With SCAN+rVV10, we obtain for the (100) surface plane of Pb3Se2Sn2Te3 (No. 12) (12.7 Å film) a conduction band minimum below the vacuum level of 4.06 eV.